{"compound": "BaSr15", "space_group": "P4/mmm", "system": "neutral Sr vacancy (site 6 of 7), 32-atom cell, Sr-rich", "method": "r²SCAN+D3(BJ)-ATM+SOC", "remark": "doubtful: it includes the strain energy of another functional's geometry", "defect formation energy [eV]": 1.20}
{"compound": "rhombohedral SrMg9Y2", "space_group": "#166", "system": "Mg_Y^{0} center, 48-atom host supercell, chemical potentials taken from the elemental phases", "method": "LDA", "remark": "doubtful: it includes the strain energy of another functional's geometry", "defect formation energy [eV]": 0.42}
{"compound": "hexagonal TaNiGe", "space_group": "#189", "system": "V_Ni^{0} center, 27-atom host supercell, chemical potentials taken from the elemental phases", "method": "MACE-MPA-0 (machine-learned potential)", "defect formation energy [eV]": 1.20}
{"compound": "K2NbCl6", "space_group": "P-3m1", "system": "neutral Nb interstitial, 27-atom cell, from the pure elements", "method": "r2SCAN", "remark": "doubtful: it includes the strain energy of another functional's geometry", "defect formation energy [eV]": 0.29}